Simulation summary

| formula | symmetry | system | functional | remark | result |
|---|---|---|---|---|---|
| ordered Cd0.4Hg0.6S | R3m | -1.2% strain applied along the [1-100] axis | r²SCAN | - | atomic volume 25.8 Å³ per atom |
| LuY3La2O9 | P3m1 | (10-10) in-plane biaxial strain of +1.6% | r²SCAN | - | atomic volume 14.5 Å³ per atom |
| BiCuRb5P | R3m | - | SevenNet-l3i5 (machine-learned potential) | - | bulk modulus B_0 14 GPa |
| Cu3Ni | P4/mmm | - | MS-B86bl | - | formation energy from the elements 0.03 eV/atom |
| CoNi2In | P4/mmm | - | GGA-PBEsol | - | atomic volume 12.7 Å³ per atom |
| MnHfC | P-62m | - | PET-OMat-S (machine-learned potential) | - | atomic volume 11.2 Å³ per atom |
| Sc4Sb2SiP | P-3m1 | - | GGA-PBEsol | - | C33 132.7 GPa; C44 70.59 GPa; Hill-averaged Poisson ratio 0.304; polycrystalline longitudinal sound velocity 5.265 km s⁻¹; transverse acoustic velocity v_T in polycrystalline form 2.793 km s⁻¹; Debye temperature from elastic constants 334.1 K |
| Al2Cr3MoC2 | P3m1 | (10-10) in-plane biaxial strain of -0.5% | r²SCAN | - | cell length c 12.80 angstrom; mass per unit volume 5.995 g/cm³; nearest-neighbor distance averaged over all atoms 2.143 angstrom; smallest first-neighbour distance of molybdenum 2.101 angstrom; distance from molybdenum to the furthest atom in its first coordination sphere 2.106 angstrom; strain perpendicular to the (10-10) plane 0.285 % |
| IrGe | P63/mmc | - | SCAN | doubtful: it includes the strain energy of another functional's geometry | total-energy difference E − E_Pnma 48.31 meV per atom |
| Rb2LiCrI6 | P-3m1 | -0.75% biaxial strain in the (0001) plane | MACE-MPA-0 (machine-learned potential) | - | elastic strain energy 0.325 meV per atom; average in-plane stress (tensile positive) -0.177 GPa |
| GaZnAsS | R3m | (0001) in-plane biaxial strain of +0.8% | r²SCAN | - | elastic strain energy 1.391 meV per atom; average in-plane stress (tensile positive) 1.293 GPa |
| SnPbMgTe3 | P3m1 | +1.5% strain applied along the [0001] axis | LDA | - | elastic strain energy 0.938 meV per atom; stress along the uniaxial loading direction (positive for tension) 0.753 GPa |
| HoSCl | Pmmn | +1.5% uniaxial strain along [001] | rev-vdW-DF2 | - | magnetic moment 1.33 μB/atom |
| Fe9PdPt2 | P4/mmm | -1.5% strain applied along the [001] axis | GGA-PBEsol | - | atomic volume 12.4 Å³ per atom |
| Bi2PbGa | Fm-3m | cell parameters taken from GaSnBi2 | rMS-RPBEl | doubtful | N(E) within ~0.2 eV of E_F 0.623 states/eV per atom; mean Fermi speed 9.745 10⁵ m/s |
| MgLuCu2 | Fm-3m | - | GGA-PBEsol | - | formation energy from the elements -0.17 eV/atom |